DFT results

Calculations on a 2D slab of Li2H6PtO6 in P-3, No. 147 (2L) with r2SCAN+D3(BJ) (remark: doubtful: the cell isn't fully relaxed) yield a theoretical minimum direct energy gap of 3.256 eV.

Calculations on the (10-10) surface of La3RhAg2In3 in P-62m (6.5 Å film) with DFT-r2SCAN yield a nearest-neighbor distance averaged over all atoms of 2.818 Å, a slab thickness between the outermost nuclei of 4.990 Å and a minimum nearest-neighbour distance of 2.650 Å.

With DFT-r2SCAN, we obtain for the (11-20) face of Al2NP in R3m, No. 160 (thickness t = 6.9 Å) a nearest-neighbor distance averaged over all atoms of 1.963 Å, a slab thickness between the outermost nuclei of 6.266 Å and a minimum nearest-neighbour distance of 1.811 Å.

With DFT-HSE06, we obtain for Zn3MgCd4S2Te6 in Cm, No. 8 a theoretical bandgap energy of 1.3 eV.

With HSE03, we obtain for the (110) surface of Au2Al in Fm-3m (4.2 Å film) a theoretical bandgap energy of 0.0 eV. Experiment gives bulk Au2Al (phase not stated) a band gap of 0 eV (metallic, no gap).

With MS0, we obtain for a nickel-for-vanadium substitution (Ni(V)) in VMgO3 in Cmcm, No. 63 (Ni doping level: 16.7%) (remark: doubtful) a theoretical width of the largest electronic gap close to EF of 0.881 eV.

With DFT (LDA), we obtain for Ag3Sr2BaO6 in C2/m, No. 12 a N(E) within ~0.4 eV of EF of 0.194 states/eV per atom.

Calculations on the neutral tin vacancy (V(Sn)) (site 2 of 3) in Sn4Ni3PdSr2 in P-4m2, No. 115 (30-atom supercell, elemental reference states) with DFT-r2SCAN yield a defect formation enthalpy ΔHf of 2.2 eV.

With DFT-r2SCAN, we obtain for a neutral P vacancy (9-fold site) in MnPdP in P31m (27-atom cell) an average nearest-neighbor outward relaxation at the defect site of -0.103 Å and a displacement d_max of the most displaced host atom of 0.173 Å.

Calculations on a neutral La-on-Pd antisite in La2Pd2In in P4/mbm (30-atom cell) with DFT-HSE06 yield a N(E) within ~0.4 eV of EF of 0.569 states/eV per atom.

With DFT-HSE06, we obtain for a neutral calcium interstitial (Ca(i)) in CoCa5O6 in C2/m, No. 12 (36-atom supercell, elemental reference states) (remark: doubtful: it includes the strain energy of another functional's geometry) a defect formation enthalpy ΔHf of 2.3 eV.

With DFT-PBEsol, we obtain for an aluminum-for-tin substitution (Al(Sn)) (site 2 of 3) in Sn3Ge4Se2Te5 in Cm, No. 8 (1 out of 9) a substitution energy of 0.3 eV.